PBEsol on rescaled r2SCAN geometries predicts that F trapped at a vacancy of Ni in Ni2Si (dinickel silicide) [#62] (minimum-energy site among the crystallographically distinct Ni positions) (remark: not checked against measurements) has a log₁₀ cv for 50% F trapping at 100 °C (cv in vacancies per host atom) of -28.4, a log₁₀ cv for 50% F trapping at 400 °C (cv in vacancies per host atom) of -15.9 and a log₁₀ cv for 50% F trapping at 800 °C (cv in vacancies per host atom) of -10.1.

r2SCAN+rVV10 on rescaled r2SCAN geometries gives F trapped at a vacancy of Ti in TiSi2 (titanium disilicide) [#63] (remark: not checked against measurements) a log₁₀ cv for 50% F trapping at 100 °C (cv in vacancies per host atom) of -25.3, a log₁₀ cv for 50% F trapping at 400 °C (cv in vacancies per host atom) of -14.3 and a log₁₀ cv for 50% F trapping at 800 °C (cv in vacancies per host atom) of -9.2.

RPBE on rescaled r2SCAN geometries gives F trapped at a vacancy of Sc in Al3Sc [Pm-3m] (remark: not checked against measurements) a log₁₀ cv for 50% F trapping at 100 °C (cv in vacancies per host atom) of -12.8, a log₁₀ cv for 50% F trapping at 400 °C (cv in vacancies per host atom) of -7.3 and a log₁₀ cv for 50% F trapping at 800 °C (cv in vacancies per host atom) of -4.7.

RPBE on rescaled r2SCAN geometries gives F trapped at a vacancy of Al in RhAl (rhodium aluminide) [#221] (remark: not checked against measurements) a log₁₀ cv for 50% F trapping at 100 °C (cv in vacancies per host atom) of -21.4, a log₁₀ cv for 50% F trapping at 400 °C (cv in vacancies per host atom) of -12.3 and a log₁₀ cv for 50% F trapping at 800 °C (cv in vacancies per host atom) of -8.1.

r2SCAN+rVV10 on rescaled r2SCAN geometries gives F trapped at a vacancy of W in WN (tungsten mononitride) [#221] (remark: not checked against measurements; the lowest interstitial has a host atom off its site, which may take a high barrier to reach; in the undisturbed crystal it would dissolve less, bind to vacancies much more strongly and perhaps move faster) a log₁₀ cv for 50% F trapping at 100 °C (cv in vacancies per host atom) of -46.0, a log₁₀ cv for 50% F trapping at 400 °C (cv in vacancies per host atom) of -25.8 and a log₁₀ cv for 50% F trapping at 800 °C (cv in vacancies per host atom) of -16.4.

PBEsol on rescaled r2SCAN geometries gives F trapped at a vacancy of Sc in ScAl [#221] (remark: not checked against measurements) a log₁₀ cv for 50% F trapping at 100 °C (cv in vacancies per host atom) of -4.8, a log₁₀ cv for 50% F trapping at 400 °C (cv in vacancies per host atom) of -3.0 and a log₁₀ cv for 50% F trapping at 800 °C (cv in vacancies per host atom) of -2.1.

PBEsol on rescaled r2SCAN geometries gives F trapped at a vacancy of Ti in TiAl3 [I4/mmm] (remark: not checked against measurements) a log₁₀ cv for 50% F trapping at 100 °C (cv in vacancies per host atom) of -23.3, a log₁₀ cv for 50% F trapping at 400 °C (cv in vacancies per host atom) of -13.4 and a log₁₀ cv for 50% F trapping at 800 °C (cv in vacancies per host atom) of -8.9.

DFT-r2SCAN predicts that F trapped at a vacancy of Si in CoSi (cobalt monosilicide) [#198] (remark: not checked against measurements) has a log₁₀ cv for 50% F trapping at 100 °C (cv in vacancies per host atom) of -46.8, a log₁₀ cv for 50% F trapping at 400 °C (cv in vacancies per host atom) of -26.2 and a log₁₀ cv for 50% F trapping at 800 °C (cv in vacancies per host atom) of -16.7.

RPBE on rescaled r2SCAN geometries predicts that F trapped at a vacancy of Ni in NiAl (nickel monoaluminide) [#221] (remark: not checked against measurements) has a log₁₀ cv for 50% F trapping at 100 °C (cv in vacancies per host atom) of -27.0, a log₁₀ cv for 50% F trapping at 400 °C (cv in vacancies per host atom) of -15.3 and a log₁₀ cv for 50% F trapping at 800 °C (cv in vacancies per host atom) of -9.9.

r2SCAN+rVV10 on rescaled r2SCAN geometries predicts that F trapped at a vacancy of Ni in Ni3Si [Pm-3m] (remark: not checked against measurements) has a log₁₀ cv for 50% F trapping at 100 °C (cv in vacancies per host atom) of -32.7, a log₁₀ cv for 50% F trapping at 400 °C (cv in vacancies per host atom) of -18.6 and a log₁₀ cv for 50% F trapping at 800 °C (cv in vacancies per host atom) of -12.1.

RPBE on rescaled r2SCAN geometries gives F trapped at a vacancy of Ta in TaN (tantalum nitride) [#189] (minimum-energy site among the crystallographically distinct Ta positions) (remark: not checked against measurements) a log₁₀ cv for 50% F trapping at 100 °C (cv in vacancies per host atom) of -25.9, a log₁₀ cv for 50% F trapping at 400 °C (cv in vacancies per host atom) of -14.7 and a log₁₀ cv for 50% F trapping at 800 °C (cv in vacancies per host atom) of -9.6.

r2SCAN+rVV10 on rescaled r2SCAN geometries predicts that F trapped at a vacancy in Ta (tantalum) [#229] (remark: not checked against measurements) has a log₁₀ cv for 50% F trapping at 100 °C (cv in vacancies per host atom) of -26.2, a log₁₀ cv for 50% F trapping at 400 °C (cv in vacancies per host atom) of -14.7 and a log₁₀ cv for 50% F trapping at 800 °C (cv in vacancies per host atom) of -9.4.